DFT results

At the r2SCAN+rVV10 level, a shorted capacitor of tetragonal (P4mm) BaTiO$_{3}$ (001) on SrO-ended SrRuO$_{3}$(001) and under SrO-ended SrMoO$_{3}$(001) (17 cation planes thick, ending in TiO2, cubic perovskite SrRuO3 and cubic perovskite SrMoO3 strained to fit the film, abrupt single-domain model, polarized away from the top interface, reached by spontaneous reversal from the opposite polarity, at the interface that the polarization points away from) (remark: not checked against measurements) shows a number of contacts per unit area between film Ti and electrode Sr atoms of 25.4 per nm², a length of the shortest contact between titanium in the film and strontium in the electrode of 3.37 Å, an average Ti(film)–Sr(electrode) contact distance of 3.37 Å, a number of contacts per unit area between film Ba and electrode Sr atoms of 6.4 per nm², a length of the shortest contact between barium in the film and strontium in the electrode of 3.87 Å and an average Ba(film)–Sr(electrode) contact distance of 3.87 Å.